Computed values

AlSe (R3m) / PBEsol+D3(BJ) / theoretical band gap: 0.86 eV
Cu$_{2}$NiPbO$_{4}$ (No. 10) / DFT-HSE06 (remark: not the ground state) / theoretical band gap: 1.01 eV
KCuS (No. 63) / DFT-HSE06 / theoretical band gap: 1.62 eV
cubic boron monoarsenide (No. 216) / DFT-HSE06 / theoretical band gap: 1.83 eV [experiment: band gap = 1.81 eV (cubic)]
Ga$_{2}$Sb (No. 194), ε = +2.4% along [0001], all other strain components zero / optB86b-vdW / theoretical band gap: 0.00 eV
KRb₃Cl₄F₄ (Amm2) / DFT-HSE06 / theoretical band gap: 4.56 eV
MgMn$_{5}$SSe$_{5}$ (No. 8), using the Ca$_{5}$MgSSe$_{5}$ cell parameters / GW (G0W0 from r2SCAN) / theoretical band gap: 1.40 eV
Hf2NbCN2 (I4/mmm) / DFT-HSE06 / theoretical band gap: 0.00 eV